Relaxed structures from a DFT study of F on O's site next to Zr on Si's site in SiO2 (P3221)

They can include metastable forms, forms that only their symmetry keeps from distorting, and reference structures, such as a clean host or a free molecule. Many lattices were held, and may come from another functional. Learned potentials proposed many of the starting structures, and made any amorphous part.

A supercell with the defect (1 F, 95 O, 47 Si and 1 Zr atoms, net moment 1 μB), relaxed in HSE06:
144
Lattice="-12.2981 4.2602 0 -2.4596 -12.7805 0 7.3788 4.2602 10.8321" pbc="T T T"
Si -13.511 -6.264 0.01
Si -8.577 -6.255 0.001
Si -6.036 -1.962 0.009
Si -1.154 -2.018 0.052
Si -11.037 -1.938 0.102
O -2.161 -6.365 0.353
O -4.636 -10.284 0.627
O -11.975 2.483 0.639
O -7.036 2.514 0.632
O -12.063 -5.981 0.661
O -7.125 -6.014 0.656
O -9.575 -1.708 0.731
O -4.586 -1.725 0.676
O -9.595 -6.755 1.147
O -4.655 -6.778 1.118
O -7.077 -2.43 1.147
O -4.613 1.729 1.129
O -9.484 1.784 1.117
O -2.202 -11.055 1.172
O -2.128 -2.522 1.242
O -12.044 -2.449 1.266
Si -1.314 -6.714 1.675
Si -3.667 -10.828 1.799
Si -11.041 -6.49 1.803
Si -6.098 -6.524 1.791
Si -3.604 -2.26 1.843
Si -8.518 -2.23 1.83
Si -10.943 1.956 1.774
Si -6.055 1.99 1.799
O -1.726 -8.126 2.342
O -6.593 -7.908 2.448
O -4.145 -3.657 2.427
O -8.994 -3.646 2.44
O -11.404 0.548 2.381
O -1.741 0.565 2.417
O -11.557 -7.865 2.455
O -6.581 0.616 2.462
O -1.613 -5.567 2.754
O -10.928 -5.359 2.95
O -3.629 -9.757 3.009
O -6.013 -5.406 2.951
O -3.555 -1.181 3.044
O 1.404 -1.192 2.953
O -8.438 -1.146 3.02
O -5.984 3.106 2.962
Si -2.644 -8.62 3.583
Si -7.531 -8.519 3.61
Si -5.059 -4.282 3.595
Si -9.96 -4.243 3.585
Si -7.494 0 3.645
Si -2.641 0.007 3.637
Si -9.999 4.235 3.606
Zr -0.333 -4.478 3.694
O -8.473 -7.369 4.23
O -3.54 -7.439 4.215
O -10.89 -3.047 4.174
O -3.583 1.166 4.243
O -5.962 -3.126 4.258
O -8.42 1.139 4.3
O 1.338 1.075 4.285
O -1.32 -3.12 4.626
O -4.131 -4.929 4.742
O -1.7 -9.199 4.756
O -9.067 -4.878 4.771
O -6.567 -0.637 4.805
O -1.685 -0.516 4.828
O -9.028 3.643 4.751
O -4.161 3.657 4.797
F 1.446 -4.62 5.052
Si -8.543 -6.266 5.406
Si -3.615 -6.316 5.369
Si 1.375 -6.266 5.41
Si -6.013 -2.016 5.426
Si 1.267 2.208 5.429
Si -8.523 2.279 5.436
Si -3.644 2.266 5.426
Si -1.205 -1.85 5.593
O -2.143 -6.049 5.992
O -9.44 -2.056 6.033
O -4.553 -1.731 6.049
O -7.089 -6.044 6.064
O 0.323 -1.657 6.076
O -7.081 2.539 6.099
O -2.191 2.518 6.075
O 2.718 2.483 6.077
O -4.616 -6.799 6.541
O -7.1 6.01 6.55
O 0.346 -6.638 6.591
O -6.957 -2.574 6.614
O 2.753 -2.456 6.593
O -4.641 1.745 6.585
O 0.253 1.723 6.589
O -2.107 -2.174 6.888
Si -6.058 -6.522 7.214
Si -1.148 -6.489 7.19
Si -8.437 -2.412 7.228
Si 1.298 -2.212 7.238
Si -1.193 2.015 7.239
Si 3.753 1.993 7.214
Si -3.65 -2.124 7.328
Si -6.084 2.011 7.253
O -1.621 -7.889 7.825
O 0.741 -3.6 7.842
O -8.911 -3.773 7.945
O -4.117 -3.551 7.901
O -6.639 0.644 7.898
O 3.245 0.61 7.862
O -1.768 0.675 7.92
O -4.119 4.908 7.92
O 3.839 -5.484 8.31
O -5.947 -5.374 8.34
O -1.137 -5.356 8.336
O 1.352 -1.121 8.423
O -5.979 3.133 8.403
O 3.847 3.11 8.375
O -1.057 3.154 8.374
O -3.753 -1.003 8.486
Si -5.049 -4.231 9.027
Si -0.179 -4.243 9.006
Si -7.608 -0.045 8.99
Si 2.325 0.002 9.038
Si -0.097 4.284 8.997
Si 2.339 -8.561 9.053
Si -2.697 0.061 9.09
Si -5.073 4.284 9.064
O 1.404 -7.377 9.618
O 3.606 -3.242 9.551
O -1.019 5.441 9.629
O -6.023 -3.136 9.695
O -1.107 -3.122 9.687
O 1.427 1.151 9.712
O -6.041 5.412 9.692
O -3.583 1.208 9.777
O 0.759 -4.903 10.142
O -4.091 -4.85 10.167
O 3.277 -0.672 10.151
O -6.701 -0.647 10.185
O -1.728 -0.62 10.186
O 0.847 3.667 10.152
O 5.646 3.618 10.283
O -4.168 3.692 10.263
Si 3.683 -2.124 10.715
Si 1.297 -6.274 10.794
Si -1.105 6.549 10.8
